{"compound": "BiBrCa4Te2", "space_group": "I4/mmm, No. 139", "method": "DD-r²SCANH", "calculated largest eigenvalue gap in the neighborhood of the Fermi level [eV]": 2.247, "calculated HOMO-LUMO gap [eV]": 2.247}